Formula  Symmetry  Case  Theory  Remark  Result
InGaZnO4 (amorphous, quench rate = 3 K/ps)  -  O atom (bonded to 1 In, 1 Ga and 1 Zn; 3.81 Å from the defect) at an O vacancy holding one H (charge -1; as H on metal; the missing O was bonded to 2 In and 1 Zn; nearest metals In at 1.8 Å, In at 1.8 Å, Zn at 2.0 Å, Ga at 3.0 Å and Ga at 3.4 Å)  r²SCAN  such values missed their lab check; a learned potential made the glass; metals trap two of the electrons, and in HSE06 such forms are almost never as stable as charge +1  ¹⁷O quadrupole coupling constant (C_Q) 3.73 MHz; ηQ 0.26
La7Rh3  P63mc  r2SCAN structure  r²SCAN + Boltzmann transport with a constant relaxation time  this method missed its lab check on Hall coefficients for a constant mean free path  low-field ordinary Hall constant at 295 K for a field applied along the a direction (positive if hole-like) 3.49 ×10⁻¹⁰ m³/C; low-field ordinary RH (295 K, H ∥ c) -0.046 ×10⁻¹⁰ m³/C; low-field ordinary Hall constant at 295 K, averaged over field directions (positive if hole-like) 2.31 ×10⁻¹⁰ m³/C
AlF3 bulk phase  R-3c  etch reaction AlF3(s) + 3 H2(g) → AlH3(g) + 3 HF(g)  RPBE//r²SCAN+rVV10  only r2SCAN+rVV10 has a lab check's verdict  overall reaction energy, normalised to the number of atoms removed 6.61 eV
dissociation of adsorbed SiBr4 into SiBr3* and Br* on Si-terminated t-MoSi2(112) (tetragonal)  -  -  RPBE//rev-vdW-DF2  -  energy of the activated complex relative to the reactant in the gas phase 0.79 eV